Computed values

Cu1 F1 Na1 O4 S1 (C2/c), element: O, hole: whole; r²SCAN+U, with a whole hole; O K-edge position E$_0$ (first inflection, r2SCAN+U): 536.3 eV; r2SCAN+U first-peak energy in O K-edge XAS: 531.51 eV; O 1s X-ray absorption cross section at the lowest-energy peak from r²SCAN+U: 0.141 Mb; E$_{peak}$ of the most intense O K-edge NEXAFS feature (r2SCAN+U): 538.4 eV
Br2 Ni5 O12 Se4 (P$\bar{1}$), element: O, hole: whole; r²SCAN+U, with a whole hole; O K-edge position E$_0$ (first inflection, r2SCAN+U): 531.8 eV; r2SCAN+U first-peak energy in O K-edge XAS: 532.48 eV; O 1s X-ray absorption cross section at the lowest-energy peak from r²SCAN+U: 1.611 Mb; E$_{peak}$ of the most intense O K-edge NEXAFS feature (r2SCAN+U): 532.5 eV